According to LAK with a full core hole on r²SCAN geometries, an O atom (neighbours Ga at 1.81 Å (which has 4 O), Ga at 1.86 Å (4 O), In at 2.08 Å (5 O)) in reduced-density amorphous InGaZnO<sub>4</sub> (ρ = 4.75 g cm⁻³) (no defects, quench #4, broadening = 1 eV, energy calibrated to expt. ZnO peak) (remark: such values missed their lab check; a learned potential made the glass) has an onset of the O K-edge absorption (where the cross-section reaches 0.25 Mb) of 532.59 eV, a centroid of the O K-edge absorption (over 528 to 548 eV) of 538.65 eV, a peak energy of the O K-edge absorption (1st of 3 peaks) of 535.2 eV, a peak energy of the O K-edge absorption (2nd of 3 peaks) of 538.9 eV and a peak energy of the O K-edge absorption (3rd of 3 peaks) of 544.5 eV.

At the DFT (r2SCAN) level, the antiphase boundary on (110) in GaSb (space group F-43m) (with 10×10²⁰ free electrons per cm³) shows an expansion normal to the fault of 0.03 Å.

According to RPBE ΔSCF on r²SCAN+rVV10 geometries, a Pt atom (in C9H15Pt; bonded to 8 C) of the adsorbed product of the step Pt(MeCp)Me3 → C9H15Pt* + H* (Pt(MeCp)Me3 dissociates at a C-H bond of the ring's methyl) on 0.25 ML O(hcp)/Ru(0001)-(2×2) (adsorbed at an areal density of 0.99/nm²) (remark: not checked against measurements; the product may have lower forms; less sure for a transition metal in a compound) has a core-level Pt 4f7/2 binding-energy shift (relative to Pt bonded to 8 C in gaseous Pt(MeCp)Me3, after adding the adsorbate-free surface's work function) of -0.50 eV.

According to rev-vdW-DF2, the band of the antisymmetric Hf-O stretch of O bonded to two Hf (mixed with the motion of the slab's own bonds; one mode per cell) at the reacting site after the step Hf-O-H* + HfCl4 → Hf-O-HfCl3* + HCl (earlier: HfCl4 binds at O-H and loses Cl as HCl, then H2O replaces the grafted group's Cl with OH, releasing HCl (three times)) on low-cristobalite SiO<sub>2</sub>(101) (single-silanol coverage: 4.9 nm⁻²) (1.6 nm² per periodic cell) (remark: not checked against measurements; the product may have lower forms; less sure, as it couples to atoms that were held) has an infrared intensity (per cell, field normal to the surface) of 2.0 km/mol.